First-principles data

| Formula | Space group | System | Theory | Atomic volume [Å³/atom] |
|---|---|---|---|---|
| NbCrN2 | P-6m2 | - | PBE | 9.7 |
| Sc2GeHfO7 | Cm | +2% (001) biaxial strain | PBE | 14.1 |